First-principles data

a-InGaZnO<sub>4</sub> cooled at a rate of 270 × 10¹² K/s, Zn atom (neighbours O at 1.86, 1.87 and 1.89 Å; nearest metal Ga at 2.75 Å; 2.62 Å from the defect) at an O vacancy (charge +2; the missing O was bonded to 1 In and 2 Zn; nearest metals Zn at 2.6 Å, Zn at 2.7 Å, In at 3.1 Å, Zn at 3.5 Å and Ga at 3.6 Å) by HSE06 on r2SCAN geometries (remark: such values missed their lab check; a learned potential made the glass; includes a lasting rearrangement of the glass) => C_Q(⁶⁷Zn) 50.6 MHz, EFG tensor asymmetry 0.40